DFT results

## a-InGaO (In:Ga = 1:5), O atom (bonded to 2 In and 2 Ga at 1.83 to 2.36 Å), pristine structure from quench run 3
LAK on r²SCAN geometries results
remark: such values missed their lab check; a learned potential made the glass
quadrupole coupling C_Q of ¹⁷O: -3.55 MHz

## amorphous In-Ga oxide (In:Ga = 2:1), O atom (bonded to 3 In and 1 Ga; 2.75 Å from the defect) at an O vacancy (charge +2; the missing O was bonded to 2 In and 1 Ga; nearest metals Ga at 2.0 Å, In at 2.3 Å, In at 2.5 Å, Ga at 2.7 Å and In at 3.0 Å)
LAK on r²SCAN geometries results
remark: such values missed their lab check; a learned potential made the glass; the sign means little, as η is near 1
quadrupole coupling C_Q of ¹⁷O: 2.47 MHz